r2SCAN+rVV10 predicts that SrZrO3 perovskite (2 La_Sr + 1 Sr vacancy per 8 f.u.) (lowest in energy of the configurations tested, no applied stress, space group Pm, referred to pseudocubic axes a ≤ b ≤ c) (remark: not checked against measurements; includes local shifts around the defects) has a mean polar displacement of Zr along a of 0.011 Å, a mean polar displacement of Zr along b of 0.000 Å and a mean polar displacement of Zr along c of 0.013 Å.
PBEsol predicts that perovskite-phase BaZrO3 with 2 interstitial hydrogen and 1 barium vacancy for every 8 formula units (lowest-energy configuration found, zero stress, Pmm2, pseudocubic axes a ≤ b ≤ c) (remark: not checked against measurements; includes local shifts around the defects) has a mean polar displacement of Zr along a of 0.000 Å, a mean polar displacement of Zr along b of 0.063 Å, a mean polar displacement of Zr along c of 0.000 Å and an ionic polarization from formal charges of 8.4 μC/cm².
r2SCAN+rVV10 gives the 8-formula-unit SrZrO3 perovskite supercell with 1 Cd substituted for Sr (no residual stress, S.G. Pm, a ≤ b ≤ c in the pseudocubic frame) (remark: not checked against measurements; includes local shifts around the defects) a mean polar displacement of Zr along a of 0.013 Å, a mean polar displacement of Zr along b of 0.003 Å and a mean polar displacement of Zr along c of 0.000 Å.